Simulation summary

Calculations on trigonal RbLiSnCl6 (P312) (pressure: 4 GPa) with DFT-PBEsol (remark: without LO-TO splitting) yield a maximum zone-center phonon frequency (no LO-TO splitting) of 355 cm^-1. With r2SCAN+D3(BJ), we obtain for monoclinic Ga4TeSeS2 (Cm) (under biaxial strain of -1% in the (100) plane) (remark: without LO-TO splitting) a maximum zone-center phonon frequency (no LO-TO splitting) of 349 cm^-1. Calculations on orthorhombic La3BiAs2 (Immm) with PET-OMAD-S (machine-learned potential) (remark: without LO-TO splitting) yield a maximum zone-center phonon frequency (no LO-TO splitting) of 137 cm^-1. With MACE-MPA-0 (machine-learned potential), we obtain for tetragonal In4BAs5 (I-4) (remark: without LO-TO splitting) a maximum zone-center phonon frequency (no LO-TO splitting) of 393 cm^-1. Calculations on orthorhombic In2Ga3P2As3 (Imm2) (under biaxial strain of -2% in the (001) plane) with DFT-PBEsol (remark: without LO-TO splitting) yield a maximum zone-center phonon frequency (no LO-TO splitting) of 353 cm^-1. With DFT-r2SCAN, we obtain for L12 Ni3Co (remark: without LO-TO splitting) a maximum zone-center phonon frequency (no LO-TO splitting) of 293 cm^-1. Calculations on tetragonal MnCo2Al3 (P4/mmm) with DFT-PBEsol (remark: without LO-TO splitting) yield a maximum zone-center phonon frequency (no LO-TO splitting) of 412 cm^-1. With DFT-r2SCAN, we obtain for rhombohedral MgZnSSe (R3m) (remark: without LO-TO splitting) a maximum zone-center phonon frequency (no LO-TO splitting) of 387 cm^-1. Calculations on tetragonal CaZnPb2As4 (I-4) with PET-OMat-S (machine-learned potential) (remark: without LO-TO splitting) yield a maximum zone-center phonon frequency (no LO-TO splitting) of 225 cm^-1. Calculations on YNi2GeSb (I4mm) with PET-OMat-S (machine-learned potential) (remark: without LO-TO splitting) yield a maximum zone-center phonon frequency (no LO-TO splitting) of 260 cm^-1. With DFT-r2SCAN, we obtain for monoclinic K2TlInO4 (P2/m) (remark: without LO-TO splitting) a maximum zone-center phonon frequency (no LO-TO splitting) of 472 cm^-1. Calculations on tetragonal MoMnFeAl (P4mm) (under biaxial strain of +3.6% in the (100) plane) with DFT-PBEsol (remark: without LO-TO splitting) yield a maximum zone-center phonon frequency (no LO-TO splitting) of 334 cm^-1. Calculations on monoclinic nickel metaphosphate (NiP2O6) (C2/m) (in the unit cell of NiV2O6) with DFT-r2SCAN (remark: doubtful: it relaxed to a cell whose proportions differ from the given one's by over 8%; without LO-TO splitting) yield a maximum zone-center phonon frequency (no LO-TO splitting) of 1251 cm^-1. With PET-OMat-S (machine-learned potential), we obtain for tetragonal CrNi3Zn2 (P4/mmm) (remark: without LO-TO splitting) a maximum zone-center phonon frequency (no LO-TO splitting) of 284 cm^-1. Calculations on orthorhombic NaBiSn2O6 (Imm2) with r2SCAN+D3(BJ)-ATM (remark: without LO-TO splitting) yield a maximum zone-center phonon frequency (no LO-TO splitting) of 744 cm^-1. With DFT-r2SCAN, we obtain for trigonal In3GaAl2N6 (P3m1) (under biaxial strain of +2.4% in the (0001) plane) (remark: without LO-TO splitting) a maximum zone-center phonon frequency (no LO-TO splitting) of 787 cm^-1.